Task: estimate the r2SCAN+rVV10 result for ordered Zr<sub>0.5</sub>Ti<sub>0.5</sub>SSe (P3m1).
Answer: softest optical mode frequency at q = 0 (negative if unstable) 15.65 cm-1

Q: What does MACE-MPA-0 (machine-learned potential) give for AgSeO3 (P21/m) (+1.5% biaxial strain in the (001) plane)?
A: The softest optical mode frequency at q = 0 (negative if unstable) is -235.2 cm-1.

Task: estimate the r2SCAN meta-GGA result for NaGaSe2 (I-42d).
Answer: softest optical mode frequency at q = 0 (negative if unstable) 57.73 cm-1

Q: What does r2SCAN meta-GGA give for FeOsRhGe (F-43m)?
A: The softest optical mode frequency at q = 0 (negative if unstable) is 174.6 cm-1.

Task: estimate the MACE-MPA-0+D3(BJ) (machine-learned potential) result for wolframite-type nickel molybdate (-3% (001) biaxial strain, out-of-plane dimension fixed) (remark: not the ground state).
Answer: softest optical mode frequency at q = 0 (negative if unstable) 112.4 cm-1

Task: estimate the DFT (PBEsol) result for AgAl (P213).
Answer: softest optical mode frequency at q = 0 (negative if unstable) 56.31 cm-1

Task: estimate the DFT (PBEsol) result for magnesium cyanamide (R-3m).
Answer: softest optical mode frequency at q = 0 (negative if unstable) 257.0 cm-1, mean phonon thermal conductivity κ<sub>ph</sub> at a temperature of 300 K 24.27 W/(m K), phonon thermal conductivity perpendicular to the c-axis at 300 K 23.18 W/(m K), lattice thermal conductivity κ<sub>L</sub> along c at 300 K 26.43 W/(m K) and lattice thermal conductivity (κ<sub>xx</sub> + κ<sub>yy</sub> + κ<sub>zz</sub>)/3 at 300 K with one isotope per element 25.02 W/(m K)

Task: estimate the DFT (PBEsol) result for Ti<sub>4</sub>CN<sub>2</sub>O (P2/m).
Answer: softest optical mode frequency at q = 0 (negative if unstable) 221.5 cm-1, e-ph coupling constant 0.440 and 300 K electron mean free path 5.870 nm

Q: What does DFT (PBEsol) give for yttrium gallium scandium nitride (YGa<sub>4</sub>ScN<sub>6</sub>) (P3m1) (fixed YGa<sub>4</sub>AlN<sub>6</sub> cell)?
A: The softest optical mode frequency at q = 0 (negative if unstable) is -27.45 cm-1, the average high-frequency dielectric constant is 6.434, the directionally averaged long-wavelength refractive index is 2.537 and the optical anisotropy Δn (n<sub>e</sub> − n<sub>o</sub>) is -0.065.

Q: What does DFT (PBEsol) give for NaLiAg<sub>2</sub>HfS<sub>4</sub> (P-42m) (+1% (001) biaxial strain)?
A: The softest optical mode frequency at q = 0 (negative if unstable) is 44.28 cm-1, the average high-frequency dielectric constant is 4.500, the directionally averaged long-wavelength refractive index is 2.121 and the optical anisotropy Δn (n<sub>e</sub> − n<sub>o</sub>) is -0.224.

Task: estimate the r2SCAN meta-GGA result for Sr<sub>4</sub>SbTe<sub>2</sub>Cl (I4/mmm) (+1.2% (100) biaxial strain).
Answer: softest optical mode frequency at q = 0 (negative if unstable) 17.63 cm-1, average high-frequency dielectric constant 5.422 and directionally averaged long-wavelength refractive index 2.329

Q: What does HSEsol give for cobalt disilicide (I4/mcm)?
A: The softest optical mode frequency at q = 0 (negative if unstable) is 203.7 cm-1.